Computed values

Task: estimate the hybrid DFT (HSE06) result for Ti on Hf's site next to interstitial N in monoclinic HfO2 [P21/c] (charge 0, spin 1/2, about C1 symmetry) (remark: this charge is never the stable one).
Answer: net spin on all the Hf atoms 0.02 electrons, net spin on all the N atoms 0.56 electrons, net spin on all the O atoms 0.46 electrons and net spin on all the Ti atoms -0.04 electrons

Q: What does r2SCAN on HSE06 geometries give for Ti on Hf's site next to Y on Zr's site in HfZrO4 [Pc] (polar orthorhombic phase, Hf and Zr in alternate (001) planes, charge 0, spin 1/2, about C1 symmetry) (remark: a lower, rearranged state exists)?
A: The net spin on all the Hf atoms is -0.01 electrons, the net spin on all the O atoms is 1.06 electrons, the net spin on all the Ti atoms is -0.04 electrons, the net spin on all the Y atoms is 0.00 electrons and the net spin on all the Zr atoms is -0.01 electrons.